When a ZnO (110) slab, free-standing, with 10 cation monolayers, taken from bulk zinc blende (F-43m) ZnO (indices based on a 4.5 × 4.5 × 4.5 Å unit cell, 2×2 supercell, coverage of 3 H2O per 58 Å² on each side) is calculated with r2SCAN+rVV10 (remark: not checked against measurements), the surface stress along the cell's 6.43 Å edge (positive if tensile) is 2.44 N/m, the surface stress perpendicular to the cell's 6.43 Å edge (positive if tensile) is -0.17 N/m and the magnitude of the shear surface stress along the cell's 6.43 Å edge is 0.00 N/m.